1. Cd3Se4Zn [P3m1], (0001) plane strained biaxially by -0.75%: MACE-MPA-0 (machine-learned potential) E_strain 0.795 meV/atom, avg. in-plane stress (+ = tension) -0.600 GPa
2. Al2As2GaP [Cm], +1.2% uniaxial strain parallel to [100]: GFN1-xTB (tight binding) E_strain 1.005 meV/atom, axial stress under uniaxial loading (tensile positive) 1.212 GPa
3. MgZnW2O8 [P2], -0.5% uniaxial strain along [001]: PET-OMAD-S (machine-learned potential) E_strain 0.163 meV/atom, axial stress under uniaxial loading (tensile positive) -0.980 GPa
4. HfN4Ti3 [C2/m], (100) biaxial strain, ε∥ = +2.4%, ε⊥ = 0: SevenNet-0 (machine-learned potential) E_strain 22.27 meV/atom, avg. in-plane stress (+ = tension) 14.10 GPa
5. HfO8SiSn2 [Pmmm], (001) plane strained biaxially by -1%: SevenNet-0 (machine-learned potential) E_strain 4.141 meV/atom, avg. in-plane stress (+ = tension) -5.894 GPa
6. Fe3Mn2 [Fmmm], +1.2% uniaxial strain parallel to [010]: PET-OMat-S (machine-learned potential) E_strain 1.051 meV/atom, axial stress under uniaxial loading (tensile positive) 2.503 GPa
7. As3BGa2 [Imm2], (010) plane strained biaxially by -1%: LDA E_strain 2.387 meV/atom, avg. in-plane stress (+ = tension) -2.054 GPa
8. Ge8Mo3Ti [Pm], -3% strain along [100], no Poisson relaxation: PET-OMAD-S (machine-learned potential) E_strain 11.94 meV/atom, axial stress under uniaxial loading (tensile positive) -8.436 GPa
9. Ru3Co2Al5 [P2/m], +1.5% uniaxial strain along [100], other dimensions held: SevenNet-0 (machine-learned potential) E_strain 2.332 meV/atom, axial stress under uniaxial loading (tensile positive) 3.768 GPa
10. SiGe5N8 [Pm], +1.6% biaxial strain in the (001) plane: PBEsol E_strain 6.332 meV/atom, avg. in-plane stress (+ = tension) 5.516 GPa
11. As7Ga4In4Sb [Amm2], -1.6% uniaxial strain parallel to [100]: PBEsol E_strain 1.707 meV/atom, axial stress under uniaxial loading (tensile positive) -1.330 GPa
12. CdPTe3 [C2/m], -0.75% uniaxial strain along [100]: PET-OMAD-S+D3(BJ) (machine-learned potential) E_strain 0.282 meV/atom, axial stress under uniaxial loading (tensile positive) -0.437 GPa
13. MgSSeZn [P3m1], (0001) plane strained biaxially by +3%: r2SCAN E_strain 13.00 meV/atom, avg. in-plane stress (+ = tension) 2.981 GPa
14. CHfN6Zr6 [Cm], (100) plane strained biaxially by -1.5%: PET-MAD-S 1.6 (machine-learned potential) E_strain 8.747 meV/atom, avg. in-plane stress (+ = tension) -7.848 GPa
15. cubic rubidium hexabromostannate, (110) plane strained biaxially by +1%: PET-OMat-S+D3(BJ) (machine-learned potential) E_strain 0.562 meV/atom, avg. in-plane stress (+ = tension) 0.257 GPa
16. Hf3Se8Ti [C2/m], under +3% shear between [100] and [010]: r²SCAN+D3(BJ) E_strain 0.869 meV/atom, shear stress 0.393 GPa
17. Ga2KNaTe4 [I422], +2% strain along [110], no Poisson relaxation: MACE-MPA-0 (machine-learned potential) E_strain 1.109 meV/atom, axial stress under uniaxial loading (tensile positive) 0.542 GPa
18. wurtzite indium antimonide, (11-20) plane strained biaxially by +1%: MACE-MPA-0 (machine-learned potential) E_strain 1.547 meV/atom, avg. in-plane stress (+ = tension) 0.689 GPa
19. SiC7 [P-43m], +2% biaxial strain in the (001) plane: non-SCC DFTB+LJ (tight binding) E_strain 13.23 meV/atom, avg. in-plane stress (+ = tension) 13.99 GPa
20. AlNbO6Pb2 [P4/mmm], +3% strain along [110], no Poisson relaxation: PBE E_strain 10.06 meV/atom, axial stress under uniaxial loading (tensile positive) 8.475 GPa
21. HZO [P-4m2], +1.6% uniaxial strain parallel to [110]: PBE E_strain 3.490 meV/atom, axial stress under uniaxial loading (tensile positive) 6.413 GPa
22. Hf2NbO8Zr [P-4m2], (110) biaxial strain, ε∥ = +1%, ε⊥ = 0: PET-OMAD-S (machine-learned potential) E_strain 3.146 meV/atom, avg. in-plane stress (+ = tension) 4.515 GPa
23. GeRu4Si3 [R3], (0001) biaxial strain, ε∥ = +3%, ε⊥ = 0: PBEsol E_strain 35.86 meV/atom, avg. in-plane stress (+ = tension) 13.53 GPa
24. Mg2O6SiSn [R3], +2.4% uniaxial strain parallel to [0001]: MACE-MPA-0+D3(BJ) (machine-learned potential) E_strain 4.425 meV/atom, axial stress under uniaxial loading (tensile positive) 5.660 GPa
25. monoclinic sodium carbonate, (001) plane strained biaxially by +1.5%: r2SCAN E_strain 1.954 meV/atom, avg. in-plane stress (+ = tension) 1.815 GPa
26. GeO8Sn3 [Pmmm], (001) biaxial strain, ε∥ = -1.5%, ε⊥ = 0: rigid-ion Morse (force field) E_strain 10.38 meV/atom, avg. in-plane stress (+ = tension) -10.14 GPa
27. HfN3Ti2 [I4/mmm], (001) plane strained biaxially by +0.75%: PET-MAD-S 1.6 (machine-learned potential) E_strain 2.146 meV/atom, avg. in-plane stress (+ = tension) 4.328 GPa
28. matlockite-type BaFI, -2.25% strain along [110], no Poisson relaxation: r2SCAN E_strain 3.220 meV/atom, axial stress under uniaxial loading (tensile positive) -1.614 GPa
29. scandium(III) selenide [Pnma], (100) plane strained biaxially by +1%: PET-OMat-S (machine-learned potential) E_strain 1.558 meV/atom, avg. in-plane stress (+ = tension) 1.143 GPa
30. GeSiW [C2/m], (010) plane strained biaxially by +1.2%: PET-OMAD-S (machine-learned potential) E_strain 5.392 meV/atom, avg. in-plane stress (+ = tension) 4.970 GPa
31. cubic sodium sulfide, (001) plane strained biaxially by +1%: PBE+D3(BJ) E_strain 0.722 meV/atom, avg. in-plane stress (+ = tension) 0.632 GPa
32. PbSeSnTe [R3m], -3.6% uniaxial strain parallel to [0001]: rev-vdW-DF2 E_strain 5.264 meV/atom, axial stress under uniaxial loading (tensile positive) -1.460 GPa